First-principles data

| Compound | Space group | Functional | Result |
|---|---|---|---|
| hexagonal BiHgCa | P-62m, #189 | MACE-MPA-0 (machine-learned potential) | volume 30.9 Å³/atom |
| hexagonal WZrN2 | P-6m2, #187 | DFT (PBE) | energy of formation -0.76 eV/atom |